Calculated properties

At the r2SCAN+U level, RbAgPuCl5 (space group C2/c, no. 15) shows a modulus of the Pu atomic spin moment with SO coupling of 4.57 μB and a total spin moment (SOC included) of 4.86 μB per formula unit.

At the r2SCAN level, Ni7Pt5 (space group C222, no. 21) shows a modulus of the Pt atomic spin moment with SO coupling of 0.24 μB and a total spin moment (SOC included) of 6.99 μB per formula unit.

At the r2SCAN+rVV10 level, KLi2ReBr8 (space group P-1, no. 2) shows a modulus of the Re atomic spin moment with SO coupling of 1.89 μB.

At the r2SCAN+U level, Na6NpO6 (space group R-3, no. 148) shows a modulus of the Np atomic spin moment with SO coupling of 1.01 μB and a total spin moment (SOC included) of 0.95 μB per formula unit.